Calculated properties

Within DFT-r2SCAN, GeRuO4 (P21/m) is found to have a magnetization M of 0.00 Bohr magnetons per atom.
SnIn$_{4}$Co$_{2}$Zr$_{4}$ (P2/m) was studied in DFT-r2SCAN, where its volume equals 20.3 Å3/atom.